Calculated properties

pre-reaction complex of the gas-phase ligand exchange CuI + TiCl4 → CuCl + TiCl3I, S = 0 by ωB97M-V//ωB97X-D3(BJ) (remark: not checked against measurements) → relative enthalpy ΔH at 298 K (isolated reactants taken as zero) -74.0 kJ mol⁻¹
silanol-terminated SiO2(101) in the α-cristobalite structure, αOH = 4.9 OH/nm² (single silanols only), reaction O-H* + Mn(iPr-amd)2 → O-Mn(iPr-amd)* + HiPr-amd (first ligand exchange; iPr-amd = N,N'-diisopropylacetamidinato), lateral cell area of 1.63 nm² by HSE06-D3(BJ)//r²SCAN+rVV10 (remark: r2SCAN+rVV10 missed its lab check on barriers; a lower path may exist; a second program differs on some of this step's energies) → transition-state energy relative to the adsorbed state 0.14 eV, transition state energy with respect to the isolated reactants -1.21 eV, reverse reaction barrier relative to the adsorbed product state 0.55 eV, overall energy barrier including desorption (largest rise from any state to a later one) 0.90 eV
PtSSe (S-Pt-Se from the top) on ZrS2 in the AbC BcA stacking, atomic planes listed from the bottom, A/B/C for anions, layers strained to share one in-plane unit cell by r²SCAN+rVV10 (remark: not checked against measurements) → ΔE relative to AbC AbC stacking 16.35 meV per unit cell, perpendicular distance between facing atomic planes of neighbouring layers 3.148 Å, out-of-plane potential difference (top minus bottom, in vacuum) -657.8 mV, frequency of the shearing vibration between rigid layers 14.1 1/cm, ω_LBM (rigid layers) 32.8 1/cm, net electron gain of the top layer from the bottom layer -2.13 ×10¹² cm⁻²
hydroxylated monoclinic HfO2(-111) with 2.3 terminal and 2.3 bridging OH per nm², ordered monolayer of the silanetriol C18H40O3Si (O-H* + R-Si(OH)3 → O-Si(OH)2R* + H2O, R = octadecyl), 4.58 molecules per square nanometre, with 2 in the computational cell by rev-vdW-DF2 (remark: not checked against measurements; the silanes aren't cross-linked) → energy of reaction per attached molecule starting from the unfunctionalised substrate and the gas (negative if downhill) -2.41 eV, areal reaction energy ΔE/A (uncoated surface and gas as reference, ΔE < 0 favorable) -11.1 eV/nm²
amorphous multicomponent oxide with In, Ga and Zn cations in a mole ratio of 1:1:2, O atom (neighbours Zn at 1.89 Å (which has 4 O), In at 2.12 Å (6 O), In at 2.13 Å (6 O)), pristine, quenched model 8 by HSE06 ΔSCF on r²SCAN geometries (remark: not checked against measurements; a learned potential made the glass) → O 1s BE shift vs. mean O BE of the defect-free film -1.02 eV
a regular Si-Si bond near the interface of SiO2 on Si0.75Ge0.25(001) strained to Si, 1.5 Å into the Si0.75Ge0.25 from interface 1, total charge 0, reaction: Si-Si + H2O → Si-OH + H-Si by HISS (remark: one path at one site in one model; not checked against measurements) → IS energy referenced to the separated reactants, neutral site and gas-phase H2O -0.08 eV, final-state energy on the reaction path, measured from the unreacted neutral site and isolated H2O -0.05 eV
a-InGaZnO4 obtained at a quenching rate of 270 K ps⁻¹, In atom (neighbours O at 2.07, 2.12, 2.17, 2.18 and 2.20 Å; nearest metal In at 3.29 Å; 6.44 Å from the defect) at an O vacancy holding one H (charge 0; as H on metal; the missing O was bonded to 2 In and 1 Zn; nearest metals In at 2.0 Å, Zn at 2.1 Å, In at 2.6 Å, Ga at 3.2 Å and Ga at 3.3 Å) by LAK on r²SCAN geometries (remark: a learned potential made the glass; it may ionize in a larger cell; this form is never the stable one in HSE06) → s-projected atomic spin population (PAW sphere) 0.008 electrons, p component of the local spin magnetization in the PAW sphere 0.002 electrons, nd↑ − nd↓ in the atom's PAW sphere 0.000 electrons
the gas-phase ligand exchange Mo(CH2CHCH2)Cp(CO)2 + Al(CH3)2Cl → MoCpCl(CO)2 + Al(CH2CHCH2)(CH3)2 by r²SCAN-D4//ωB97X-D3(BJ) (remark: not checked against measurements; one step's saddle wasn't found in DFT) → enthalpy of the singlet transition state for step 1 of 2 relative to the separated reactants at 298 K 92.7 kJ mol⁻¹
Si, complex formed by a substitutional indium dopant and a substitutional sulfur dopant, M_tot = 0 μ_B at q = +1, M_tot = 1 μ_B at q = 0 by r²SCAN → mass-weighted displacement ΔQ between charge states +1 and 0 1.04 amu^½ Å, maximum atomic displacement between charge states +1 and 0 0.07 Å
clean (001) surface of germanium with 2×1 periodicity, reaction SnCl2(g) → SnCl2* (addition to dangling bonds; the Sn atom bridges the two sites) at the two atoms of one dimer (bare Ge and bare Ge), lateral cell area of 2.56 nm² by rev-vdW-DF2//r²SCAN+rVV10 (remark: not checked against measurements; one of the step's bonds has already formed) → adsorption energy before reaction, E(adsorbed) − E(separated) -0.83 eV
wurtzite AlN (P63mc), Ga on Al's site next to interstitial N, in its lowest form at each charge by HSE (remark: not checked against measurements) → (+/2+) defect level above the top of the valence band 0.66 eV, pressure derivative of the (+2/+1) level position above the valence-band maximum -6 meV/GPa, pressure dependence of the (+2/+1) level depth below EC, d(EC − ET)/dP 50 meV/GPa
4H-SiC, complex formed by antisite silicon on the carbon sublattice and an oxygen interstitial, 4H polytype, charge -1, spin 1/2, on the hexagonal site of C, about Cs symmetry, nucleus: Si with 4 C at 1.88 to 1.89 Å, 4.89 Å from the atom with the most spin by PBEsol on HSE06 geometries (remark: this charge is never the stable one; the isotropic part lacks core polarization) → isotropic part of the ²⁹Si hyperfine tensor -28.3 MHz, A_dip(²⁹Si) (A∥ = A_iso + 2A_dip) -2.22 MHz
monoclinic ZrO2(010) between TiN(001) electrodes with 5.5 more O per nm², Ti atom (bonded to 5 N at 2.04 to 2.33 Å, 1 O at 2.12 Å and 1 Cl at 2.48 Å; bonded to the added Cl; in the electrode's outer plane) at interstitial Cl (2.3 Å into the monoclinic ZrO2(010) from the electrode's outer plane) in a stack by r²SCAN ΔSCF (remark: atoms' shifts narrowly missed their lab check; one small model of the interface) → Fermi-level-referenced Ti 2p3/2 binding energy (calibrated with one measured line) 455.98 eV, Ti 2p binding energy shift with respect to the average peak position within the electrode without the defect 0.93 eV
bare TiO2(110) in the rutile structure, ordered monolayer of the carboxylic acid C5H10O2 (R-COOH → RCOO* + H*, R = butyl, H* on a surface anion), 2.61 molecules per square nanometre, with 1 in the computational cell by optB88-vdW on rev-vdW-DF2 geometries (remark: this kind of calculation missed its lab check; sensitive to the slab's thickness; such changes were mostly too negative) → work function change upon coating (vacuum level shift, no band bending) -1.40 eV
monoclinic ZrO2, complex formed by titanium substituting for zirconium and a fluorine interstitial, charge -2, spin 1/2, about C1 symmetry, nucleus: Ti with 7 O at 1.97 to 2.44 Å, part of the defect and with the most spin by r²SCAN on HSE06 geometries (remark: not checked against measurements) → ⁴⁷Ti quadrupolar coupling constant 33.2 MHz
beta-Si3N4, complex formed by antisite silicon on the nitrogen sublattice and titanium substituting for silicon, charge 0, spin 1/2, on the N site with 3 Si at a mean 1.73 Å, about Cs symmetry, nucleus: Si with 3 N at 1.85 to 1.99 Å, part of the defect, 2.64 Å from the atom with the most spin by DD-PBE0 on HSE06 geometries (remark: the isotropic part lacks core polarization) → isotropic part of the ²⁹Si hyperfine tensor 4.25 MHz, A_dip(²⁹Si) (A∥ = A_iso + 2A_dip) -1.94 MHz